Computed values

Q: What does transition-state theory on r²SCAN+rVV10 give for W/Cu(110) (single adatom, 1.5% biaxial tensile strain) (remark: not checked against measurements; the adatom is metastable, as it's lower once it enters or rearranges the surface; functionals disagree on its spin; the prefactor is assumed, and may be tenfold off; only a scale, as the barrier is under 3 kT)?
A: The adatom-surface atom exchange rate per path at 250 °C is 1.8e+11 s⁻¹ and the adatom-surface atom exchange rate per path at 400 °C is 3.3e+11 s⁻¹.